Computed values

(211)-oriented Ca3SiO surface [Pm-3m, No. 221]
functional: r2SCAN+rVV10
surface energy γ: 1.18 J/m2

NaBiMg2ZnTe5 [R3m, No. 160]
functional: rev-vdW-DF2
mean atomic volume: 32.8 Å3/atom

Na2Pb5Cl12 [C2/m, No. 12]
functional: HSE06
calculated band gap: 3.85 eV

(100)-oriented TlLa16Ir15O48 surface [P-1, No. 2]
functional: r2SCAN
remark: may be polar
surface energy γ: 1.24 J/m2

Ru3Si4 [I4122, No. 98]
functional: r2SCAN, from the Fermi surface
average plasma frequency: 2.18 eV

KC2As [Cmcm, No. 63]
functional: r2SCAN
mean atomic volume: 20.4 Å3/atom

Nb6BiTe [Pm-3, No. 200], H_i defect
functional: r2SCAN
change in the cell's net magnetic moment due to a single hydrogen interstitial: 0.00 μB

beta-NdIr2Si2
functional: r2SCAN
E_f: -1.12 eV atom⁻¹